First-principles data

When LiCu2Ge (space group Fm-3m) is calculated with r2SCAN, the density of electronic states g(E) within roughly 0.2 eV on either side of the Fermi level is 0.222 states/eV per atom and the average vF is 11.13 10⁵ m/s.
When ordered AlAs0.5P0.5 (space group R-3m) is calculated with LDA, the density of electronic states g(E) within roughly 0.2 eV on either side of the Fermi level is 0.325 states/eV per atom and the average vF is 7.147 10⁵ m/s.
When 1T-LiTiSe2 is calculated with LDA+U, the density of electronic states g(E) within roughly 0.2 eV on either side of the Fermi level is 0.544 states/eV per atom and the average vF is 3.675 10⁵ m/s.
We ran LDA on Na (space group Im-3m) (at 2 GPa) and found that its density of electronic states g(E) within roughly 0.2 eV on either side of the Fermi level is 0.396 states/eV per atom, its average vF is 11.35 10⁵ m/s, its Voigt–Reuss–Hill shear modulus is 4.67 GPa, its E_VRH is 12.82 GPa, its C11 is 18.77 GPa and its C12 is 15.96 GPa. In experiments on Na (bcc, Im-3m) at ambient pressure, the shear modulus is 2.52 GPa, the Young's modulus is 6.8 GPa and the C11 is 7.59 GPa. In experiments on Na (cubic, Im-3m) at ambient pressure, the C12 is 6.22 GPa (single crystal, 299 K).